First-principles data

- VRe2O8 in P-3m1: r²SCAN net spin moment 0.27 μB per atom
- monoclinic MnCaF₆(010) in C2/m, 14.3 Å thick film: HSE06 net spin moment 0.38 μB per atom
- triclinic CrSr₂BaF₈(110) in P-1, 7.1 Å thick film: PBEsol net spin moment 0.33 μB per atom
- monoclinic TiCsTeSe in Cc: PBE0 net spin moment 0.25 μB per atom